Calculated properties

Q: What does harmonic transition-state theory on rev-vdW-DF2 give for the elementary step N<sub>2</sub>H<sub>4</sub>* → NH<sub>2</sub>NH* + H* on NH-covered Rh(111) with 4.0 preadsorbed NH per nm² (1.01 nm² cell) (remark: this method missed its lab check on clean surfaces' barriers; any barrier to entering the layer is left out)?
A: The log10(s<sub>r</sub>) at 300 °C, with s<sub>r</sub> the reactive sticking coefficient without blocking by the layer is -0.2.

Task: estimate the ωB97X-D3(BJ) result for the gas-phase abstraction pathway from MoCl<sub>5</sub> + CH<sub>3</sub> to MoCl<sub>4</sub> + CH<sub>3</sub>Cl.
Answer: entropy of activation along the spin-triplet route from free reactants at 298 K (1 bar standard state) -164.3 J/(mol K) and ZPE term in the triplet-channel enthalpy barrier referenced to infinitely separated reactants 17.1 kJ/mol

Task: estimate the PBEsol (partly with r2SCAN force constants) + T-matrix and Boltzmann transport result for a Se substitutional on O (Se<sub>O</sub>) in MgO (magnesium oxide) (neutral, 1e20 defects/cm³) (remark: the same calculation in r2SCAN missed its lab check).
Answer: κ<sub>L</sub> at 200 K 53.0 W m⁻¹ K⁻¹, κ<sub>L</sub> at 400 K 28.8 W m⁻¹ K⁻¹ and κ<sub>L</sub> at 600 K 19.5 W m⁻¹ K⁻¹

Task: estimate the r2SCAN meta-GGA result for Au segregated at the Σ5 (310)[001] symmetric tilt grain boundary in fcc Cu (one solute atom per 0.81 nm²) (remark: this method missed its lab check).
Answer: segregation energy at the preferred site with respect to the substitutional position in bulk Cu (negative = exothermic) -0.68 eV